Calculated properties

HSE06 gives CdZn3Ge2O8 in R-3m a calculated smallest direct gap of 2.952 eV.